DFT results

[r2SCAN+rVV10//rev-vdW-DF2] *CH3N(CH3)CHC(CH2)O → *CH3N(CH2)CHC(CH2)O + *H over Cu(111) (remark: not checked against measurements): reaction energy for separately adsorbed reactants and products = 0.31 eV
[rev-vdW-DF2] the reaction IrH(PF3)* → Ir(PF3)* + H* on Al/Ir-terminated IrAl(110) (remark: this method puts whole depositions too far uphill): reaction energy for separately adsorbed reactants and products = 0.20 eV
[rev-vdW-DF2] *CH3C(C)NH2 → *CH2C(C)NH2 + *H over Co(0001) (remark: not checked against measurements): reaction energy for separately adsorbed reactants and products = 0.09 eV
[RPBE//rev-vdW-DF2] reaction Mo((CH3)3CN)2* → Mo((CH3)3CN)* + (CH3)3CN* on Si-terminated tetragonal MoSi2(112) (remark: this method puts whole depositions too far uphill): reaction energy for separately adsorbed reactants and products = -0.35 eV
[rev-vdW-DF2] the reaction CH3C(C)CH2* → CH3C(C)CH* + H* on Rh(111) (remark: not checked against measurements): reaction energy for separately adsorbed reactants and products = -0.02 eV
[optB88-vdW//r2SCAN+rVV10] amorphous Si3N4 with 4.3 NH2 and 4.3 NH per nm², reaction [C2H4S2]H* + HfCl4 → [C2H4S2]HfCl3* + HCl at a full inhibitor layer of 1,2-ethanedithiol (bound by ethanedithiol + NH2* → C2H5S2* + NH3; 3.4 per nm²), less one molecule per cell,, 1.16 nm² cell (remark: not checked against measurements; its edge-sharing tetrahedra may be unusually reactive; one patch of a glass that a learned potential made; the reference layer relaxed to a lower form; the slab has a lower form): reaction energy to the adsorbed products, relative to the separated reactants = -0.22 eV, energy of the separated products relative to the separated reactants = 0.34 eV
[rev-vdW-DF2] reaction Mo(CH2CHCH2)Cp(CO)2* + H* → MoCp(CO)2* + CH3CHCH2* on Mo(321) (remark: this method puts whole depositions too far uphill): reaction energy for separately adsorbed reactants and products = -0.30 eV
[r2SCAN+rVV10//rev-vdW-DF2] the reaction Ru(dmbd)(CO)3* → Ru(CH3C(CH2)C(CH2)CH2)(CO)3* + H* on Ru(10-15), dmbd: 2,3-dimethylbutadiene (remark: this method puts whole depositions too far uphill): reaction energy for separately adsorbed reactants and products = -1.10 eV
[rev-vdW-DF2] the reaction Al(CH3CH(CH2)CH3)2(Cp)* → Al(CH3CH(CH2)CH3)(Cp)* + CH3CH(CH2)CH3* on Al-terminated γ-TiAl(110) (remark: this method puts whole depositions too far uphill): reaction energy for separately adsorbed reactants and products = -0.58 eV
[RPBE//rev-vdW-DF2] the reaction MoN(CO)3* → MoN(CO)2* + CO* on Mo/N-terminated β-Mo2N(001) (remark: this method puts whole depositions too far uphill): reaction energy for separately adsorbed reactants and products = -0.36 eV
[ωB97M-V//r2SCAN+rVV10] SiOCH model surface of methylated a-SiO2 (2.8 Si-CH3/nm², 1.4 OH/nm²), reaction [C4H12NSi]* + Ru(chd)(CO)3 → [C4H12NSi]Ru(chd)(CO)2* + CO (Ru(chd)(CO)3 = tricarbonyl(1,3-cyclohexadiene)ruthenium) at a full inhibitor layer of bis(dimethylamino)dimethylsilane (bound by SiMe2(NMe2)2 + H* → SiC4H12N* + C2H7N; 0.7 per nm²), 1.45 nm² cell (remark: not checked against measurements; one patch of a glass that a learned potential made; the slab may have a lower form): reaction energy to the adsorbed products, relative to the separated reactants = 0.30 eV, energy of the separated products relative to the separated reactants = 0.45 eV
[rev-vdW-DF2] the reaction AlF* → Al* + F* on Ir(111) (remark: this method puts whole depositions too far uphill): reaction energy for separately adsorbed reactants and products = 2.34 eV